Calculations on α-Ga2O3 (R-3c) containing 1.3×10²¹ cm⁻³ substitutional Ce on Ga sites (3.12% site fraction) (periodic dopants in charge state q = 0, undoped lattice parameters from r2SCAN, w/o SOC) with TASK on r2SCAN geometries (remark: not checked against measurements; dopant states pin the Fermi level, so the carrier count is an estimate) yield a mean energy of the lowest majority-spin Ce f level in the conduction band (above the valence band edge) of 5.04 eV, a bottom of the lowest majority-spin Ce f level in the conduction band (above the valence band edge) of 5.03 eV, a top of the lowest majority-spin Ce f level in the conduction band (above the valence band edge) of 5.04 eV, a filling of the lowest majority-spin Ce f level in the conduction band of 93 % and a share on Ce of the lowest majority-spin Ce f level in the conduction band of 98 %.

Calculations on Ce-doped MgZnO2 (Pmc2₁) with 3.12% of the Zn sites replaced by Ce (6.6×10²⁰ cm⁻³) (ordered-alloy model without spin-orbit coupling, periodic arrangement of neutral dopant atoms, undoped bulk r2SCAN cell dimensions) with TASK on r2SCAN geometries (remark: not checked against measurements) yield a mean energy of the lowest majority-spin Ce f level in the conduction band (above the valence band edge) of 3.90 eV, a bottom of the lowest majority-spin Ce f level in the conduction band (above the valence band edge) of 3.90 eV, a top of the lowest majority-spin Ce f level in the conduction band (above the valence band edge) of 3.91 eV, a filling of the lowest majority-spin Ce f level in the conduction band of 100 % and a share on Ce of the lowest majority-spin Ce f level in the conduction band of 99 %.